Computed values

PET-OMAD-S (machine-learned potential) run on ordered W0.75Mo0.25N (space group No. 187) finished: c44 = 82.35 GPa, Poisson's ratio (Voigt–Reuss–Hill average) = 0.353, longitudinal wave velocity of the polycrystalline aggregate = 5.910 km/s, transverse elastic wave velocity in the polycrystal = 2.819 km/s, Debye temperature from elastic constants = 437.5 K
LAK run on TaCr2Mn (space group No. 216) (remark: doubtful: a missing or small moment may come from starting with too little spin, or none) finished: E_f = 0.51 eV atom⁻¹
DFT (PBEsol) run on Gd2MnFe2 (space group No. 71) finished: longitudinal wave velocity of the polycrystalline aggregate = 4.041 km/s, transverse elastic wave velocity in the polycrystal = 1.901 km/s, Debye temperature from elastic constants = 247.8 K
GW (G₀W₀@r2SCAN) run on Cs2H2FBr3 (space group Fmm2), on the lattice of Cs2H2FCl3 finished: theoretical band gap = 6.68 eV